Q: What does r2SCAN meta-GGA give for an O atom (bonded to 2 Ga and 2 Zn; 3.17 Å from the defect) at an O vacancy holding two H (charge 0; as two H on metals; the missing O was bonded to 2 Ga and 1 Zn; nearest metals Zn at 1.7 Å, Ga at 2.3 Å, Ga at 2.3 Å, Zn at 3.4 Å and Ga at 3.4 Å) in amorphous ternary oxide containing gallium and zinc in a mole ratio of 1 to 2 (remark: such values missed their lab check; a learned potential made the glass)?
A: The ¹⁷O quadrupole coupling C_Q (eQV_zz/h) is 1.97 MHz and the EFG tensor asymmetry is 0.77.

Task: estimate the r²SCAN with semicore states result for an O atom (bonded to 1 Ga and 2 Zn at 1.81 to 2.03 Å) in amorphous ternary oxide containing gallium and zinc in a mole ratio of 2 to 1 (undefected host, quenched structure no. 6) (remark: such values missed their lab check; a learned potential made the glass).
Answer: ¹⁷O quadrupole coupling C_Q (eQV_zz/h) 4.01 MHz

Q: What does r2SCAN meta-GGA give for an O atom (bonded to 1 In and 3 Zn; 2.41 Å from the defect) at an O vacancy holding two H (charge 0; as two H on metals; the missing O was bonded to 1 In and 3 Zn; nearest metals Zn at 1.8 Å, In at 1.8 Å, Zn at 2.2 Å, Zn at 2.7 Å and In at 3.2 Å) in amorphous ternary oxide containing indium and zinc in a mole ratio of 1 to 2 (remark: such values missed their lab check; a learned potential made the glass)?
A: The ¹⁷O quadrupole coupling C_Q (eQV_zz/h) is -2.01 MHz and the EFG tensor asymmetry is 0.86.

Task: estimate the r²SCAN with semicore states result for an O atom (bonded to 1 In, 1 Ga and 1 Zn at 1.84 to 2.13 Å) in amorphous indium gallium zinc oxide with an atomic ratio of In:Ga:Zn = 3:2:1 (undefected host, quenched structure no. 5) (remark: such values missed their lab check; a learned potential made the glass).
Answer: ¹⁷O quadrupole coupling C_Q (eQV_zz/h) -4.54 MHz

Task: estimate the LAK on r²SCAN geometries result for an O atom (bonded to 4 In at 2.18 to 2.26 Å) in amorphous In-Ga oxide (In:Ga = 3:1) (defect-free, quenched sample 5) (remark: such values missed their lab check; a learned potential made the glass).
Answer: ¹⁷O quadrupole coupling C_Q (eQV_zz/h) -2.55 MHz

Q: What does LAK on r²SCAN geometries give for an O atom (bonded to 2 In and 1 Ga at 1.87 to 2.15 Å) in amorphous indium gallium zinc oxide with an atomic ratio of In:Ga:Zn = 1:4:1 (undefected host, quenched structure no. 6) (remark: such values missed their lab check; a learned potential made the glass)?
A: The ¹⁷O quadrupole coupling C_Q (eQV_zz/h) is 5.37 MHz.

Q: What does HSE06 on r²SCAN geometries give for an O atom (bonded to 2 In and 1 Ga; 3.95 Å from the defect) at an O vacancy holding two H (charge +2; as one H on metal and a hydroxyl; the missing O was bonded to 1 In, 1 Ga and 1 Zn; nearest metals Ga at 1.7 Å, In at 2.3 Å, Zn at 2.4 Å, In at 3.3 Å and Zn at 3.4 Å) in amorphous indium gallium zinc oxide with an atomic ratio of In:Ga:Zn = 2:1:2 (remark: such values missed their lab check; a learned potential made the glass)?
A: The ¹⁷O quadrupole coupling C_Q (eQV_zz/h) is 5.75 MHz.

Q: What does LAK on r²SCAN geometries give for an O atom (of a hydroxyl; neighbours In at 2.14 Å (which has 5 O), In at 2.27 Å (6 O), In at 2.42 Å (6 O); H at 1.015 Å; 1.02 Å from the defect) at interstitial H (charge +1; as a hydroxyl; nearest metals In at 2.5 Å, In at 2.6 Å, In at 2.7 Å, In at 2.8 Å and In at 2.9 Å) in amorphous In₂O₃ (a-In₂O₃) (remark: such values missed their lab check; a learned potential made the glass)?
A: The ¹⁷O quadrupole coupling C_Q (eQV_zz/h) is -3.81 MHz and the EFG tensor asymmetry is 0.27.

Task: estimate the r²SCAN with semicore states result for an O atom (bonded to 4 Ga at 1.85 to 2.16 Å) in amorphous Ga2O3 (defect-free, quenched sample 5) (remark: such values missed their lab check; a learned potential made the glass; the sign means little, as η is near 1).
Answer: ¹⁷O quadrupole coupling C_Q (eQV_zz/h) 2.33 MHz

Task: estimate the HSE06 on r²SCAN geometries result for an O atom (bonded to 3 Ga; 2.60 Å from the defect) at interstitial H (charge -1; as a hydroxyl; nearest metals Ga at 2.4 Å, Ga at 2.5 Å, Ga at 2.8 Å, Ga at 3.0 Å and Ga at 3.2 Å) in amorphous ternary oxide containing gallium and zinc in a mole ratio of 5 to 1 (remark: such values missed their lab check; a learned potential made the glass; metals trap two of the electrons; includes a lasting rearrangement of the glass).
Answer: ¹⁷O quadrupole coupling C_Q (eQV_zz/h) 4.97 MHz

Q: What does HSE06 on r²SCAN geometries give for an O atom (bonded to 4 In; 2.36 Å from the defect) at an O vacancy (charge 0; the missing O was bonded to 3 In; nearest metals In at 1.7 Å, In at 2.0 Å, In at 2.2 Å, In at 3.2 Å and In at 3.3 Å) in amorphous ternary oxide containing indium and gallium in a mole ratio of 2 to 1 (remark: such values missed their lab check; a learned potential made the glass)?
A: The ¹⁷O quadrupole coupling C_Q (eQV_zz/h) is -1.68 MHz.

Task: estimate the HSE06 on r²SCAN geometries result for an O atom (bonded to 1 Ga and 3 Zn; to 1 Ga and 2 Zn without the defect; 3.72 Å from the defect) at interstitial H (charge -1; as a hydroxyl; nearest metals Zn at 2.4 Å, Zn at 2.5 Å, Zn at 2.6 Å, Zn at 2.6 Å and Zn at 2.8 Å) in amorphous ternary oxide containing gallium and zinc in a mole ratio of 1 to 5 (remark: such values missed their lab check; a learned potential made the glass; it may ionize in a larger cell; metals trap two of the electrons, and in HSE06 such forms are almost never as stable as charge +1; includes a lasting rearrangement of the glass).
Answer: ¹⁷O quadrupole coupling C_Q (eQV_zz/h) 3.06 MHz

Q: What does r2SCAN meta-GGA give for an O atom (bonded to 2 In and 2 Zn; to 2 In and 1 Zn without the defect; 2.47 Å from the defect) at interstitial H (charge -1; as H on metal; nearest metals In at 1.9 Å, In at 2.0 Å, Zn at 2.5 Å, Zn at 2.8 Å and In at 3.0 Å) in amorphous ternary oxide containing indium and zinc in a mole ratio of 2 to 1 (remark: such values missed their lab check; a learned potential made the glass; usually not the lowest form at this charge)?
A: The ¹⁷O quadrupole coupling C_Q (eQV_zz/h) is 2.14 MHz and the EFG tensor asymmetry is 0.59.

Q: What does r2SCAN meta-GGA give for an O atom (bonded to 1 In and 2 Zn; to 2 In and 2 Zn without the defect; 2.69 Å from the defect) at an O vacancy (charge +2; the missing O was bonded to 4 Zn; nearest metals Zn at 2.0 Å, Zn at 2.1 Å, Zn at 2.1 Å, Zn at 2.3 Å and Ga at 3.3 Å) in amorphous indium gallium zinc oxide with an atomic ratio of In:Ga:Zn = 5:1:6 (remark: such values missed their lab check; a learned potential made the glass)?
A: The ¹⁷O quadrupole coupling C_Q (eQV_zz/h) is -5.09 MHz and the EFG tensor asymmetry is 0.60.

Q: What does LAK on r²SCAN geometries give for an O atom (bonded to 2 In and 2 Ga at 1.86 to 2.36 Å) in amorphous ternary oxide containing indium and gallium in a mole ratio of 1 to 2 (undefected host, quenched structure no. 8) (remark: such values missed their lab check; a learned potential made the glass)?
A: The ¹⁷O quadrupole coupling C_Q (eQV_zz/h) is -2.59 MHz.

Task: estimate the HSE06 on r²SCAN geometries result for an O atom (neighbours Zn at 1.97 Å (which has 4 O), In at 2.06 Å (4 O), In at 2.10 Å (5 O); 2.43 Å from the defect) at an O vacancy holding one H (charge +1; as H on metal; the missing O was bonded to 2 In and 2 Zn; nearest metals Zn at 1.9 Å, In at 2.2 Å, In at 2.4 Å, Zn at 2.7 Å and Zn at 3.6 Å) in amorphous In-Zn oxide (In:Zn = 1:5) (remark: such values missed their lab check; a learned potential made the glass).
Answer: ¹⁷O quadrupole coupling C_Q (eQV_zz/h) 5.70 MHz and EFG tensor asymmetry 0.47

Q: What does r2SCAN meta-GGA give for an O atom (bonded to 4 Zn; 3.22 Å from the defect) at an O vacancy holding one H (charge -1; as H on metal; the missing O was bonded to 2 In and 2 Zn; nearest metals Zn at 2.1 Å, In at 2.2 Å, In at 2.3 Å, Zn at 2.8 Å and Zn at 3.0 Å) in amorphous ternary oxide containing indium and zinc in a mole ratio of 1 to 3 (remark: such values missed their lab check; a learned potential made the glass; it may ionize in a larger cell; metals trap two of the electrons, and in HSE06 such forms are almost never as stable as charge +1)?
A: The ¹⁷O quadrupole coupling C_Q (eQV_zz/h) is -1.40 MHz and the EFG tensor asymmetry is 0.60.

Q: What does LAK on r²SCAN geometries give for an O atom (bonded to 4 In; 2.85 Å from the defect) at interstitial H (charge +1; as a hydroxyl; nearest metals In at 2.6 Å, In at 2.6 Å, In at 2.6 Å, In at 2.8 Å and Zn at 2.8 Å) in amorphous ternary oxide containing indium and zinc in a mole ratio of 5 to 1 (remark: such values missed their lab check; a learned potential made the glass; includes a lasting rearrangement of the glass)?
A: The ¹⁷O quadrupole coupling C_Q (eQV_zz/h) is -2.39 MHz.

Q: What does r2SCAN meta-GGA give for an O atom (bonded to 2 In and 2 Ga; 3.31 Å from the defect) at an O vacancy (charge 0; the missing O was bonded to 1 In and 2 Ga; nearest metals Ga at 1.5 Å, In at 1.8 Å, Ga at 2.3 Å, Ga at 3.2 Å and Ga at 3.4 Å) in amorphous In-Ga oxide (In:Ga = 1:5) (remark: such values missed their lab check; a learned potential made the glass)?
A: The ¹⁷O quadrupole coupling C_Q (eQV_zz/h) is 2.19 MHz and the EFG tensor asymmetry is 0.41.

Task: estimate the HSE06 on r²SCAN geometries result for an O atom (bonded to 1 Ga and 2 Zn; 3.72 Å from the defect) at interstitial H (charge +1; as a hydroxyl; nearest metals Ga at 2.4 Å, Ga at 2.5 Å, Zn at 2.6 Å, Zn at 2.7 Å and Ga at 2.9 Å) in amorphous indium gallium zinc oxide with an atomic ratio of In:Ga:Zn = 1:3:6 (remark: such values missed their lab check; a learned potential made the glass; the sign means little, as η is near 1).
Answer: ¹⁷O quadrupole coupling C_Q (eQV_zz/h) -5.17 MHz

Task: estimate the r2SCAN meta-GGA result for an O atom (bonded to 4 In; 3.57 Å from the defect) at an O vacancy (charge 0; the missing O was bonded to 3 In; nearest metals In at 1.5 Å, In at 2.3 Å, In at 2.8 Å, In at 3.8 Å and In at 3.9 Å) in amorphous indium gallium zinc oxide with an atomic ratio of In:Ga:Zn = 4:1:1 (remark: such values missed their lab check; a learned potential made the glass; includes a lasting rearrangement of the glass).
Answer: ¹⁷O quadrupole coupling C_Q (eQV_zz/h) -1.52 MHz and EFG tensor asymmetry 0.35

Q: What does r2SCAN meta-GGA give for an O atom (bonded to 1 In, 1 Ga and 1 Zn; 2.88 Å from the defect) at an O vacancy (charge 0; the missing O was bonded to 1 Ga and 2 Zn; nearest metals Zn at 1.6 Å, Ga at 1.6 Å, Zn at 2.1 Å, Zn at 3.3 Å and Ga at 3.3 Å) in amorphous indium gallium zinc oxide with an atomic ratio of In:Ga:Zn = 1:1:2 (remark: such values missed their lab check; a learned potential made the glass; includes a lasting rearrangement of the glass)?
A: The ¹⁷O quadrupole coupling C_Q (eQV_zz/h) is 4.15 MHz and the EFG tensor asymmetry is 0.63.

Task: estimate the LAK on r²SCAN geometries result for an O atom (bonded to 4 In at 2.15 to 2.28 Å) in amorphous indium gallium zinc oxide with an atomic ratio of In:Ga:Zn = 2:1:3 (undefected host, quenched structure no. 3) (remark: such values missed their lab check; a learned potential made the glass).
Answer: ¹⁷O quadrupole coupling C_Q (eQV_zz/h) 0.87 MHz

Q: What does r2SCAN meta-GGA give for an O atom (bonded to 2 In and 2 Ga; to 1 In and 3 Ga without the defect; 3.01 Å from the defect) at interstitial H (charge -1; as a hydroxyl; nearest metals Ga at 2.5 Å, In at 2.6 Å, In at 2.6 Å, Ga at 2.6 Å and In at 3.1 Å) in amorphous indium gallium zinc oxide with an atomic ratio of In:Ga:Zn = 3:1:1 (remark: such values missed their lab check; a learned potential made the glass; metals trap two of the electrons, and in HSE06 such forms are almost never as stable as charge +1)?
A: The ¹⁷O quadrupole coupling C_Q (eQV_zz/h) is 1.78 MHz and the EFG tensor asymmetry is 0.34.